{"compound": "H interstitial near the amorphous Al₂O₃/monolayer MoS₂ interface", "system": "1.0 Å deep in the amorphous Al₂O₃ measured from interface #1, number of bonds: 1 to O for charge +1 e, 1 to S for charge -1 e", "method": "HSE06+D3(BJ)", "remark": "one site in one model; one charge is only metastable; not converged with the cell's size; its depth differs with its charge; this method missed its lab check", "thermodynamic charge transition level ε(+1/-1) relative to the valence band maximum of monolayer MoS₂ [eV]": 2.77, "(+1/-1) transition level below the conduction band minimum of monolayer MoS₂ [eV]": -0.65, "thermodynamic charge-state transition energy (+1/-1) measured from the valence band top of amorphous Al₂O₃ [eV]": 3.35, "trap depth below the conduction band of amorphous Al₂O₃, +1/-1 transition [eV]": 2.09}